Crystal & Symmetry & Theory & Result \\
\hline
KGaHfCl6 & P-31c, trigonal & r2SCAN+rVV10 shifted to the HSE06 gap & direct optical absorption onset E_onset at 1 μm⁻¹ 4.28 eV; calculated absorption onset energy minus bandgap 0.33 eV; direct optical absorption onset E_onset at 10 μm⁻¹ 4.48 eV; α at 589 nm (direct transitions only) 0.00 per μm; ideal solar cell efficiency for a 0.5 μm thick absorber with direct absorption only 0.0 % \\
MoPt6Zn & P4/mmm, tetragonal & r2SCAN & modulus of the zinc nuclear quadrupole coupling e²Qq/h 2.79 MHz; highest Zn NQR frequency 0.837 MHz \\
RbCo(SeO4)2 & P-1 & r2SCAN+U & conduction-band density-of-states effective mass 4.5 m_e; 300 K effective density of conduction-band states NC 2.4e+20 cm^-3; separation between the lowest conduction band and the next one of the same spin 0.26 eV; energy of the opposite-spin conduction band minimum above the CBM 2.81 eV; hole effective mass mh* 5.5 m_e; density of states effective mass of holes 4.5 m_e \\
LaYPS & R3m, rhombohedral & r2SCAN & absorption cross section per unit volume of a small sphere in water from 400 to 700 nm 8.6 μm²/μm³; absorption cross section per unit volume of a small sphere in water from 700 to 1350 nm 29 μm²/μm³ \\
ZrPdIn & P-62m, hexagonal & r2SCAN & bulk resistivity times mean free path along the axis where the product is largest 174 ×10⁻¹⁶ Ω m² \\
Pd8B2As & C2/m, monoclinic & r2SCAN & interband part of Im ε(ω) at a photon energy of 0.5 eV 80; interband part of Im ε(ω) at a photon energy of 0.75 eV 46; interband part of Im ε(ω) at a photon energy of 1 eV 28; interband part of Im ε(ω) at a photon energy of 1.25 eV 20; interband part of Im ε(ω) at a photon energy of 1.5 eV 18; interband part of Im ε(ω) at a photon energy of 2 eV 15 \\
C14H19NO2 & P21, monoclinic & r2SCAN+rVV10 & occupation n_2p per C atom 2.9; C 2p-band center vs. VBM (occupied states) -4.79 eV; occupation n_1s per H atom 0.7; H 1s-band center vs. VBM (occupied states) -5.47 eV; occupation n_2p per O atom 4.7; O 2p-band center vs. VBM (occupied states) -3.84 eV \\
Pd4CuGaAs & P4/mmm, tetragonal & r2SCAN & Vzz at the Cu nucleus -0.55 ×10²¹ V/m²; Cu-site field-gradient asymmetry parameter 0.00; modulus of the copper nuclear quadrupole coupling e²Qq/h 2.95 MHz; highest Cu NQR frequency 1.47 MHz; Vzz at the Ga nucleus -2.62 ×10²¹ V/m²; Ga-site field-gradient asymmetry parameter 0.00 \\
CsBaNpO4 & I4mm, tetragonal & r2SCAN+U & m(Np) 1.74 μ_B \\
Ra3Sc2AmO9 & P-3m1, trigonal & r2SCAN & occupation n_3d per Sc atom 1.3; Sc 3d-band center vs. VBM (occupied states) -2.34 eV; occupation n_6d per Am atom 1.7; Am 6d-band center vs. VBM (occupied states) -3.62 eV; occupation n_5f per Am atom 5.8; Am 5f-band center vs. VBM (occupied states) -1.96 eV \\
Ca2Mg3Au2Al & Cm, monoclinic & r2SCAN & L* 82; CIE a* 2; b* -2; C* 2 \\
Cs3TlTe2O8 & P-3m1, trigonal & r2SCAN shifted to the HSE06 gap & RI (long-wavelength limit) 1.80; high-frequency relative permittivity 3.23; real part of the complex refractive index at 589 nm 1.84; birefringence in the long-wavelength limit 0.040; birefringence Δn at 589 nm 0.044; Abbe coefficient 22 \\